Computed values

With hybrid DFT (HSE06), we obtain for Au_Si-Sb_Si in diamond cubic Si (charge +1, spin 1/2, about Cs symmetry, nucleus: Si with 4 Si at 2.35 to 2.37 Å, 6.07 Å from the atom with the most spin, mean of 2 alike) (remark: the ground state is unsure; the isotropic part lacks core polarization) an isotropic HFCC of ²⁹Si of -15.3 MHz and a silicon-29 dipolar hyperfine coupling constant (A∥ − A_iso)/2 of -4.52 MHz. Calculations on Cl on C's site next to interstitial F in 4H-SiC (space group P63mc) (4H polytype, charge +1, spin 1/2, on the hexagonal site of C, about C1 symmetry, nucleus: Si with 4 C at 1.87 to 1.90 Å, 3.15 Å from the atom with the most spin) with r2SCAN on HSE06 geometries (remark: the isotropic part lacks core polarization) yield an isotropic HFCC of ²⁹Si of -25.0 MHz and a silicon-29 dipolar hyperfine coupling constant (A∥ − A_iso)/2 of -1.32 MHz.